crystal & symmetry & system & method & result \\
\hline
Heusler Ru2CrGe(110) & - & top layer Ru2CrGe, then Ru2CrGe & r2SCAN & moment within spheres of topmost atoms (Cr) 2.67 μB \\
CaZrRuO6 & P-31c & (0001) surface, ending in half a plane of Ca over 3 O & r2SCAN & moment within spheres of topmost atoms (Ru) 0.85 μB \\
Np(P2S6)2(110) & I41/a & top layer S, then 2 S, S, P, P and S & r2SCAN & moment within spheres of topmost atoms (Np) 2.96 μB \\
intermetallic Sr2Rh3Ir(0001) & R-3m & top layer half a plane of Ir, then Sr & r2SCAN & moment within spheres of topmost atoms (Ir) 0.88 μB \\
Rb2Mn(SO4)2·6H2O & P21/c & (10-2) surface, ending in H over H and H & r2SCAN+U & moment within spheres of topmost atoms (Mn) 4.26 μB \\
gadolinium cobalt silicide GdCoSi3 & I4mm & (100) face, top layer GdCoSi3, then GdCoSi3 & r2SCAN & moment within spheres of topmost atoms (Gd) 7.06 μB \\
strontium copper fluoride Sr2CuF6 & Cmce & (100) face, top layer half a plane of Cu, then 2 F & r2SCAN & moment within spheres of topmost atoms (Cu) 0.73 μB \\
Sr2IrO4 (distrontium iridium tetroxide) & I4/mmm & (101) face, top layer half a plane of O, then Sr & r2SCAN & moment within spheres of topmost atoms (Ir) 0.77 μB \\
rhodium iron antimonide Rh2FeSb & I4/mmm & (001) face, top layer half a plane of FeSb, then 2 Rh & r2SCAN & moment within spheres of topmost atoms (Fe) 3.35 μB \\
intermetallic Co2Ni7(10-11) & P-31m & top layer half a plane of Ni, then CoNi2 & r2SCAN & moment within spheres of topmost atoms (Ni) 0.87 μB; moment within spheres of topmost atoms (Co) 2.09 μB \\
Ba3Cr2O8 (barium chromate(V)) & C2 & (001) face, top layer Ba, then 3 O & r2SCAN+U & moment within spheres of topmost atoms (Cr) 0.76 μB \\
ScFe6Ge4 & R-3m & (10-11) surface, ending in half a plane of Sc over FeGe & r2SCAN & moment within spheres of topmost atoms (Fe) 2.90 μB \\
intermetallic Y2Co2Cu(101) & Immm & top layer half a plane of Cu, then Y & r2SCAN & moment within spheres of topmost atoms (Co) 1.52 μB \\
intermetallic FeZn13(001) & C2/m & top layer half a plane of Zn, then Zn and 2 Zn & r2SCAN & moment within spheres of topmost atoms (Fe) 2.48 μB \\
CuAl2-type diiron boride(101) & - & top layer Fe, then B & r2SCAN & moment within spheres of topmost atoms (Fe) 2.77 μB \\
Ca2RuO4 & P21/c & (100) surface, ending in O over Ca & r2SCAN & moment within spheres of topmost atoms (Ru) 1.12 μB \\